{"formula": "Pt₂AlSi₂", "sg": "C2/m, #12", "xc": "HSE12", "lowest optical phonon frequency at Γ (imaginary shown as negative) [cm⁻¹]": 49.02}